titanium platinum sulfide (TiPtS4) (No. 10), at the lattice parameters of HfPtS4 by PBE+D3(BJ) → calculated bandgap 0.3 eV